DFT results

* trigonal NaPbCrF6 (P-31c): r2SCAN+U mh (∥ ab) 4.1 m₀, c-axis hole mass mh,c 2.3 m₀
* tetragonal Hf10VSb5 (I422): r²SCAN V-projected spin moment magnitude from a calculation with spin-orbit coupling 1.25 μ_B